Simulation summary

r²SCAN+SOC gives rhombohedral ZnYPS [R3̄m] a depth of the split-off band below the valence-band maximum of 0.061 eV, a spin splitting of the valence band of 0.00 meV, a linear-in-k valence-band spin-splitting parameter of 0.00 eV Å, a magnitude of the conduction-band spin splitting of 0.00 meV and a CB spin-splitting coefficient α of 0.00 eV Å.

r²SCAN+SOC gives rhombohedral lanthanum rhodium fluoride (LaRhF₆) [R3̄] a depth of the split-off band below the valence-band maximum of 0.23 eV, a spin splitting of the valence band of 0.00 meV, a linear-in-k valence-band spin-splitting parameter of 0.00 eV Å, a magnitude of the conduction-band spin splitting of 0.00 meV and a CB spin-splitting coefficient α of 0.00 eV Å.